First-principles data

Formula; Symmetry; System; Functional; Surface formation energy [J/m²]
AlGa₄Ni₅(101) slab; #123; film thickness 8.5 Å; r2SCAN+rVV10; 2.33
BeCs₂O₂(010) slab; #12; film thickness 11.7 Å; hybrid DFT (HSE06); 0.14